Task: estimate the DFT-r2SCAN result for interstitial O at the Frank partial of vacancy type in Si in Fd-3m (Burgers vector 1/3⟨111⟩, line along ⟨110⟩, fault plane (111), core structure: 5/7 ring, with every atom fourfold, one defect per 15.4 Å of line).
Answer: shortest interatomic distance to O at the core in charge state 0 1.65 Å, Löwdin Q(O), core site, charge state 0 -0.79 e, separation between the most favourable binding site and the centre of the dislocation core in charge state 0 2.8 Å and Voronoi excess volume, before segregation, of its most favourable core site at charge 0 4.2 %

Task: estimate the DFT-r2SCAN result for O in an interstitial site at the As core of the perfect 60° dislocation in GaAs in F-43m (Burgers vector 1/2⟨110⟩, line along ⟨110⟩, glide plane (111), core structure: glide set, with a 5/7 ring and a single period, one defect per 16.0 Å of line).
Answer: shortest interatomic distance to O at the core in charge state 0 1.76 Å, Löwdin Q(O), core site, charge state 0 -0.72 e, separation between the most favourable binding site and the centre of the dislocation core in charge state 0 2.9 Å and Voronoi excess volume, before segregation, of its most favourable core site at charge 0 6.4 %